With PBEsol on rescaled r2SCAN geometries, we obtain for migration of the O interstitial in orthorhombic TiSi$_{2}$ (Fddd) (cell axes in order of increasing length a, b, c) (remark: not checked against measurements; reaching this path from the most stable site may cost more) an activation energy for migration in the (010) plane neglecting zero-point energy of 0.50 eV and an energy barrier to diffusion parallel to the (010) plane with zero-point vibrational energy from r2SCAN of 0.48 eV.